Calculated properties

| crystal | space group | case | functional | B–Ge separation averaged over 4 neighbours of the defect's boron atom (64-site supercell, single-k-point sampling) [Å] | net spin magnetic moment [μ_B] |
|---|---|---|---|---|---|
| diamond-cubic Ge | Fd-3m | B on Ge's site, at the measured lattice, charge -1, Td symmetry | DFT-r2SCAN | 2.155 | 0 |